Simulation summary

ZnSe in F-43m, full screw dislocation, Burgers vector 1/2⟨110⟩, line along ⟨110⟩, core structure: shuffle set, in the middle of a six-membered ring, dipole array with cores 20 Å apart by r²SCAN (remark: not checked against measurements) → core energy (core radius b) 0.308 eV/Å, line energy (core and elastic parts) 0.556 eV/Å, prelogarithmic elastic factor 0.221 eV/Å, excess volume per unit length 0.5 Å³/Å
AlN in P6_3mc, pure edge threading dislocation with b = 1/3⟨11-20⟩, Burgers vector 1/3⟨11-20⟩, line along [0001], glide plane (1-100), core structure: open 10 ring, dipole array with cores 18 Å apart by r²SCAN (remark: not checked against measurements; depends a little on where the elastic correction puts the line) → core energy (core radius b) 1.329 eV/Å